Crystal	System	Method	Remark	Result
amorphous InGaZnO4 of low density (4.75 g/cm³)	O atom (bonded to 2 In and 1 Zn at 1.90 to 2.11 Å), defect-free, quenched sample 1	r2SCAN meta-GGA	such values missed their lab check; a learned potential made the glass	quadrupole coupling C_Q of ¹⁷O 5.36 MHz; field-gradient asymmetry η 0.56
non-crystalline In–Ga–Zn oxide with [In]:[Ga]:[Zn] = 10:1:1	O atom (bonded to 3 In and 1 Zn; 3.94 Å from the defect) at interstitial H (charge +1; as a hydroxyl; nearest metals In at 2.5 Å, In at 2.7 Å, Zn at 2.7 Å, In at 2.9 Å and In at 3.1 Å)	HSE06 on r²SCAN geometries	such values missed their lab check; a learned potential made the glass	quadrupole coupling C_Q of ¹⁷O -2.56 MHz